r²SCAN+rVV10 gives Rb4LaY3Te8 in R-3m a field gradient Vzz (La) of 1.72 ×10²¹ V/m², a field gradient's asymmetry (La) of 0.00, a quadrupole coupling size (La) of 8.58 MHz, a highest NQR line (La) of 1.84 MHz, a field gradient Vzz (Y) of 0.61 ×10²¹ V/m² and a field gradient's asymmetry (Y) of 0.92.

r²SCAN+U predicts that BiNiCrO5 in P-1 has a hole mass (at 13° from [011]) of 2.3 m_e, a hole mass (at 6° from [11−1]) of 3.5 m_e and a hole mass (at 21° from the normal to the bc plane) of 11 m_e.

HSE06 predicts that rhombohedral TlH₃Cl₆ in #160 has a calculated band gap of 3.02 eV.

r2SCAN gives orthorhombic Ca₆Zn₅Ge in #65 a resistivity times mean free path along worst axis of 21.7 ×10⁻¹⁶ Ω m².

r2SCAN gives MoNiRhPt in I-4m2 an elastic constant (C11) of 385 GPa, an elastic constant (C12) of 238 GPa, an elastic constant (C13) of 219 GPa, an elastic constant (C33) of 419 GPa, an elastic constant (C44) of 153 GPa and an elastic constant (C66) of 194 GPa.

r2SCAN gives tetragonal TiVSn₄ in #140 a shear modulus of 46.1 GPa, a Young's modulus of 116 GPa, a Poisson ratio of 0.26, a density of 7.27 g/cm³, a hydrostatic bulk modulus of 79.8 GPa and a universal anisotropy index of 0.08.

r2SCAN gives orthorhombic TaW₅ in #65 a permittivity at 633 nm (ε1) of -0.88 and a permittivity at 633 nm (ε2) of 24.

HSE06 gives RbAgMoO4 in P21/m a calculated least direct gap of 4.17 eV and a calculated band gap with spin-orbit coupling of 4.14 eV.